compound, space group, case, method, total spin moment ms of the cell [μ_B], largest local spin magnetic moment μ_spin [μ_B]
rhombohedral KNbO3, R3m, "Si substituting for O, 1 in 21", r²SCAN+D3(BJ)-ATM, 2, 0.724
BaTa2O6, P4/mmm, "neutral Ta vacancy, 36-atom cell", DFT-r2SCAN, 4.941, 1.550